A sheet of PbI2 was studied in r2SCAN, where its electron affinity (EA) equals 3.76 eV. Within optB88-vdW, a 2D form of SSeW (Pm) (2L) (remark: doubtful) is found to have an electron affinity (EA) of 3.94 eV. Within PBE, the (010) face of Hg$_{3}$SeTe$_{4}$Zn$_{2}$ (Cm) (film 6.7 angstroms in thickness) is found to have an electron affinity (EA) of 4.14 eV. Within HSE06, the (001) face of α-cristobalite-like carbon dioxide (P4$_{1}$2$_{1}$2) (film 7.1 angstroms in thickness) is found to have an electron affinity (EA) of 3.03 eV. Within r2SCAN, a 2D form of ordered WSe$_{1.5}$Te$_{0.5}$ (Pmc2$_{1}$) (1-layer slab) (remark: doubtful) is found to have an electron affinity (EA) of 3.75 eV. The (001) face of β-AlGaO$_{3}$ (film 11.0 angstroms in thickness) was studied in HSE06@PBE, where its electron affinity (EA) equals 4.70 eV. The (001) face of HLi$_{4}$P (I4$_{1}$/a) (film 9.0 angstroms in thickness) was studied in r2SCAN, where its electron affinity (EA) equals 1.66 eV. Within LDA, the (001) face of argutite (germanium oxide) (film 5.8 angstroms in thickness) is found to have an electron affinity (EA) of 5.85 eV. A sheet of Janus SnSSe (P3m1) (3 layers) was studied in PBE+D3(BJ) (remark: doubtful), where its electron affinity (EA) equals 5.04 eV. Within PBEsol+D3(BJ), a 2D form of ordered As$_{2}$S$_{1.5}$Se$_{1.5}$ (Cm) (3L) (remark: doubtful) is found to have an electron affinity (EA) of 4.36 eV. Within PBEsol, the (0001) face of low quartz (silicon dioxide) (film 9.1 angstroms in thickness) is found to have an electron affinity (EA) of 4.75 eV. When SiO2 (amorphous) is measured, the electron affinity is 0.9 eV (298 K). The (100) face of As$_{3}$BIn$_{2}$ (Imm2) (film 7.8 angstroms in thickness) was studied in PBEsol, where its electron affinity (EA) equals 4.31 eV. Within PBEsol, the (11-20) face of Al$_{3}$As$_{4}$In$_{2}$Sb (R3m) (film 6.3 angstroms in thickness) is found to have an electron affinity (EA) of 4.84 eV. Within r2SCAN, the (11-20) face of HfMoN$_{2}$ (P-6m2) (film 4.5 angstroms in thickness) is found to have an electron affinity (EA) of 3.54 eV. The (100) face of ordered Hf$_{0.5}$Ti$_{0.5}$O$_{2}$ (C2/m) (film 10.3 angstroms in thickness) was studied in PBEsol, where its electron affinity (EA) equals 3.83 eV. The (100) surface of SnGeO4 (Cmmm) (9.8 Å film) was studied in LDA, where its electron affinity (EA) equals 7.84 eV. The (100) face of R-niobia (film 19.3 angstroms in thickness) was studied in PBEsol, where its electron affinity (EA) equals 4.56 eV. Experiment gives Nb2O5 (phase not stated) an electron affinity of 4.33 eV. Within r2SCAN, the (001) surface of Al4GeO8 (C2/m) (15.2 Å film) is found to have an electron affinity (EA) of 4.45 eV. Within r2SCAN, a (110) slab of indium(III) phosphide (approx. thickness 8 Å, Sb instead of the outermost P) is found to have an electron affinity (EA) of 3.67 eV. The (010) face of cryolite-type Cl$_{6}$Na$_{3}$Sc (film 7.2 angstroms in thickness) was studied in PBE, where its electron affinity (EA) equals 3.37 eV. Within PBE, a 2D form of Hf$_{2}$SSe$_{4}$TeZr is found to have an electron affinity (EA) of 4.93 eV. Within PBE, the (11-20) face of Hg$_{2}$S$_{2}$SeZn (P3m1) (film 4.2 angstroms in thickness) is found to have an electron affinity (EA) of 4.19 eV. The (111) face of tin(II) fluoride (Fm-3m) (film 10.0 angstroms in thickness) was studied in LAK, where its electron affinity (EA) equals 2.48 eV. The (010) surface of Pb3Sn2Se2Te3 (Imm2) (12.5 Å film) was studied in LDA, where its electron affinity (EA) equals 3.73 eV. The (11-20) surface of In2GaSbAs2 (P3m1) (4.4 Å film) was studied in PBE+D3(BJ), where its electron affinity (EA) equals 3.71 eV. Within AM05, the (001) face of elemental silicon (H-terminated 4.1 Å slab) is found to have an electron affinity (EA) of 3.41 eV. The (001) face of CsGaS$_{2}$-mC16 (C2/c) (film 11.0 angstroms in thickness) was studied in r2SCAN, where its electron affinity (EA) equals 2.29 eV. A 2D form of ordered Sn$_{0.25}$Ge$_{0.75}$Se was studied in HSE06@PBE (remark: doubtful), where its electron affinity (EA) equals 3.22 eV. The (010) face of orthorhombic zinc germanium dinitride (film 9.6 angstroms in thickness) was studied in HSE06@PBE, where its electron affinity (EA) equals 3.97 eV. A 2D form of BrInSb$_{2}$Se$_{4}$ was studied in PBEsol, where its electron affinity (EA) equals 4.45 eV. Within r2SCAN, the (001) face of rutile (titania) (film 8.8 angstroms in thickness) is found to have an electron affinity (EA) of 3.67 eV. Experimentally, TiO2 (rutile, P42/mnm) has an electron affinity of 3.9 eV (approximate). Within PBEsol, a free-standing 2D crystal of GeBiSbTe4 (remark: doubtful) is found to have an electron affinity (EA) of 4.76 eV.